Computed values

| Compound | Space group | Case | Functional | Result |
|---|---|---|---|---|
| Ta-Ru compound Ta2Ru | I4/mmm | (103) surface, slab: large | RPBE | DFT-RPBE CO adsorption energy -1.979 eV |
| titanium nitride Ti6N5 | C2/m | (131) surface | RPBE | DFT-RPBE CO adsorption energy -2.00 eV |
| CuSbTe(100) surface | C2/m | - | RPBE | DFT-RPBE CO adsorption energy -0.22 eV; DFT-RPBE COOH adsorption energy 0.39 eV; difference in adsorption energies ΔΔE_ads(CO − COOH) at the RPBE level -0.61 eV |
| Tm-Mn-Ga-Sn compound TmMn6Ga2Sn4 | P6/mmm | (0001) surface | RPBE | DFT-RPBE CO adsorption energy -0.99 eV; DFT-RPBE COOH adsorption energy -0.10 eV; difference in adsorption energies ΔΔE_ads(CO − COOH) at the RPBE level -0.89 eV |